{"formula": "InGaScAlO6", "sg": "Cm, #8", "xc": "PBEsol", "remark": "doubtful: the cell and its end members may not have kept one structure", "formation energy referenced to the Cm phases of InGaAl2O6 and InGaSc2O6 [meV per atom]": 39.99}